DFT results

Q: What does rVV10 give for the neutral Zr<sub>i</sub> defect in Sn<sub>2</sub>Zr<sub>2</sub>S<sub>7</sub>Se (space group Pm) (24-atom cell, from the pure elements)?
A: The formation energy is -3.73 eV.

Task: estimate the MACE-MPA-0 (machine-learned potential) result for the neutral V<sub>Fe</sub> defect (next to 6 Fe, 2 Ga and 5 Ge) in GaFe<sub>4</sub>Ge<sub>3</sub> (space group R3) (32-atom cell, from the pure elements).
Answer: formation energy 0.70 eV

Task: estimate the r²SCAN+D3(BJ)-ATM result for the neutral V<sub>O</sub> defect (3-fold site) in TaYO<sub>4</sub> (space group Pmn2<sub>1</sub>) (24-atom cell, from the pure elements).
Answer: formation energy 6.54 eV

Q: What does PET-OMAD-S (machine-learned potential) give for the neutral Hf<sub>W</sub> defect in WTa<sub>2</sub>HfSi<sub>2</sub> (space group Fmm2) (36-atom cell, from the pure elements)?
A: The formation energy is -0.90 eV.

Q: What does HSE06 hybrid DFT give for the neutral V<sub>Ga</sub> defect in GaInPd<sub>2</sub>Ti<sub>2</sub> (space group P-6m2) (36-atom cell, from the pure elements) (remark: doubtful: it includes the strain energy of another functional's geometry)?
A: The formation energy is 1.60 eV.

Task: estimate the HSE06 hybrid DFT result for a neutral Sn-on-Sr antisite in Sr2Mg6Sn3 (space group P31m) (33-atom cell, from the pure elements) (remark: doubtful: it includes the strain energy of another functional's geometry).
Answer: formation energy 2.62 eV

Task: estimate the r2SCAN meta-GGA result for the neutral V<sub>Nb</sub> defect in Nb<sub>4</sub>BaLi<sub>3</sub>O<sub>12</sub> (space group Im-3) (40-atom cell, from the pure elements).
Answer: formation energy 12.79 eV

Task: estimate the GGA-PBEsol result for the neutral O<sub>i</sub> defect in KSO<sub>4</sub> (space group P-1) (24-atom cell, from the pure elements).
Answer: formation energy 0.63 eV

Task: estimate the DFT-LDA result for the neutral V<sub>Se</sub> defect (site 1 of 3) in La<sub>8</sub>P<sub>3</sub>Se<sub>5</sub> (space group R-3m) (32-atom cell, from the pure elements) (remark: doubtful: it includes the strain energy of another functional's geometry).
Answer: formation energy 4.88 eV

Q: What does rev-vdW-DF2 give for the neutral H<sub>i</sub> defect in Sn<sub>8</sub>Cu<sub>7</sub>Au (space group P2/m) (32-atom cell, from the pure elements) (remark: doubtful: it includes the strain energy of another functional's geometry)?
A: The formation energy is 1.01 eV.

Task: estimate the PET-OMat-S (machine-learned potential) result for the neutral V<sub>Ni</sub> defect in Ni<sub>2</sub>PtRh<sub>5</sub> (space group I4/mmm) (32-atom cell, from the pure elements).
Answer: formation energy 1.52 eV

Q: What does MACE-MPA-0+D3(BJ) (machine-learned potential) give for the neutral O<sub>i</sub> defect in TiBa<sub>2</sub>Se<sub>4</sub> (space group P2<sub>1</sub>/m) (28-atom cell, from the pure elements)?
A: The formation energy is -2.00 eV.

Q: What does r²SCAN+rVV10 give for the neutral V<sub>Sn</sub> defect (next to 3 Ge and 1 Sn) in Sn<sub>2</sub>GeSi (space group P-6m2) (32-atom cell, from the pure elements) (remark: doubtful: it includes the strain energy of another functional's geometry)?
A: The formation energy is 2.84 eV.

Task: estimate the BEEF-vdW result for a neutral Sr vacancy (12-fold site) in Sr3Mn2O7 (space group I4/mmm) (48-atom cell, from the pure elements) (remark: not the ground state; doubtful: it includes the strain energy of another functional's geometry).
Answer: formation energy 8.53 eV

Q: What does MACE-MPA-0 (machine-learned potential) give for the neutral V<sub>Ag</sub> defect in AgPd<sub>2</sub>Ca<sub>3</sub> (space group P4/mmm) (24-atom cell, from the pure elements)?
A: The formation energy is 0.67 eV.

Q: What does TM give for the neutral V<sub>U</sub> defect (site 1 of 2) in UCa<sub>3</sub>O<sub>6</sub> (space group R-3) (40-atom cell, from the pure elements) (remark: doubtful: it includes the strain energy of another functional's geometry)?
A: The formation energy is 19.84 eV.

Task: estimate the SCAN+rVV10 result for the neutral Pt<sub>Al</sub> defect in Al<sub>4</sub>PtSi (space group P4/mmm) (24-atom cell, from the pure elements) (remark: doubtful: it includes the strain energy of another functional's geometry).
Answer: formation energy -0.70 eV

Q: What does r2SCAN meta-GGA give for a neutral Sc-on-Ga antisite in Sc2CuGa2 (space group P4/mbm) (30-atom cell, from the pure elements)?
A: The formation energy is 1.82 eV.

Task: estimate the PET-MAD-S 1.6 (machine-learned potential) result for a neutral Zn vacancy (site 2 of 2) in MgHg2Zn2Te5 (space group Cm) (30-atom cell, from the pure elements).
Answer: formation energy 2.15 eV

Q: What does HSE06 hybrid DFT give for a neutral O vacancy in Sr3AlO4H (space group I4/mcm) (36-atom cell, from the pure elements) (remark: doubtful: it includes the strain energy of another functional's geometry)?
A: The formation energy is 6.32 eV.

Q: What does DFT-LDA give for the neutral V<sub>Se</sub> defect (next to 4 Ni) in GaNi<sub>5</sub>Se<sub>8</sub> (space group I-4m2) (28-atom cell, from the pure elements) (remark: doubtful: it includes the strain energy of another functional's geometry)?
A: The formation energy is 2.07 eV.

Task: estimate the DFT-LDA result for the neutral V<sub>Al</sub> defect (site 2 of 2) in Al<sub>3</sub>In<sub>3</sub>B<sub>2</sub>N<sub>8</sub> (space group Cmm2) (32-atom cell, from the pure elements) (remark: doubtful: it includes the strain energy of another functional's geometry).
Answer: formation energy 7.98 eV

Task: estimate the DFT-LDA result for the neutral V<sub>Rb</sub> defect in BiK<sub>2</sub>Rb (space group Fm-3m) (32-atom cell, from the pure elements) (remark: doubtful: it includes the strain energy of another functional's geometry).
Answer: formation energy 0.83 eV

Task: estimate the AM05 result for the neutral F<sub>i</sub> defect in HfRaS<sub>3</sub> (space group Amm2) (30-atom cell, from the pure elements) (remark: doubtful: it includes the strain energy of another functional's geometry).
Answer: formation energy -1.90 eV

Task: estimate the SevenNet-l3i5 (machine-learned potential) result for the neutral V<sub>Co</sub> defect (8-fold site) in Co<sub>5</sub>Si<sub>3</sub> (space group P6<sub>3</sub>/mcm) (32-atom cell, Co-rich).
Answer: formation energy 0.75 eV

Q: What does MACE-MPA-0 (machine-learned potential) give for the neutral N<sub>Al</sub> defect (site 1 of 4) in Al<sub>4</sub>GaN<sub>5</sub> (space group Cm) (50-atom cell, from the pure elements)?
A: The formation energy is 9.74 eV.

Task: estimate the N12 result for the neutral V<sub>Ni</sub> defect (site 1 of 4) in Ni<sub>9</sub>TaSb<sub>2</sub> (space group P4/mmm) (48-atom cell, from the pure elements) (remark: doubtful: it includes the strain energy of another functional's geometry).
Answer: formation energy 2.34 eV

Q: What does r2SCAN meta-GGA give for the neutral V<sub>Ni</sub> defect (site 2 of 3) in Ni<sub>3</sub>La<sub>4</sub>Sb<sub>8</sub> (space group P-4m2) (30-atom cell, from the pure elements)?
A: The formation energy is 0.11 eV.

Q: What does GGA-PBEsol give for the neutral Al<sub>As</sub> defect (next to 4 Al) in Al<sub>5</sub>GaP<sub>4</sub>As<sub>2</sub> (space group P3m1) (36-atom cell, from the pure elements)?
A: The formation energy is 3.68 eV.

Q: What does BEEF-vdW give for a neutral Mo vacancy in MoNi9Ga2 (space group P4/mmm) (48-atom cell, from the pure elements) (remark: doubtful: it includes the strain energy of another functional's geometry)?
A: The formation energy is 1.21 eV.

Task: estimate the HSE06 hybrid DFT result for the neutral Hf<sub>K</sub> defect in HfK<sub>2</sub>PoO<sub>6</sub> (space group Fm-3m) (30-atom cell, from the pure elements) (remark: doubtful: it includes the strain energy of another functional's geometry).
Answer: formation energy -1.84 eV

Q: What does r²SCAN+D3(BJ) give for a neutral S vacancy (site 4 of 4) in Hf2ZrTaS8 (space group P2/m) (24-atom cell, from the pure elements)?
A: The formation energy is 3.46 eV.